4H-carborundum, complex of vanadium on the silicon site and a carbon interstitial, 4H structure, net charge +3, Cs-symmetric geometry; RPBE at r²SCAN's lattice; ⟨d(C–C)⟩ over 2 C neighbors of the defect C 1.419 Å